Calculated properties

## HfS₂ (space group Fd3̄m, No. 227), phosphorus atom occupying a sulfur lattice site
r2SCAN with HSE06 band edges results
remark: further charges may be stable
no-phonon line energy for hole trapping by the defect in charge state -1: 0.73 eV
E_rel (h⁺ capture at q = -1): 0.36 eV
mean phonon energy ħω for hole capture at q = -1: 19 meV
Huang–Rhys factor (lower bound) for hole capture in the -1 charge state: 18.6
classical activation energy for non-radiative capture of a hole by the defect with charge -1: 0.10 eV
PL peak position for radiative hole capture by the -1 charge state: 0.37 eV

## CsNbB2O6 (space group Pmn21), F on O's site, site 2a at 0 0.94 0.39
r2SCAN with HSE06 band edges results
remark: further charges may be stable; Its formation energy is below zero at every Fermi level, so either the crystal takes up this defect in bulk, or a competing phase that would limit it isn't listed
no-phonon line energy for hole trapping by the defect in charge state 0: 3.70 eV
E_rel (h⁺ capture at q = 0): 0.65 eV
mean phonon energy ħω for hole capture at q = 0: 124 meV
classical activation energy for non-radiative capture of a hole by the defect with charge 0: 3.60 eV
PL peak position for radiative hole capture by the 0 charge state: 3.05 eV
emission FWHM at 300 K for hole capture in charge state 0: 0.67 eV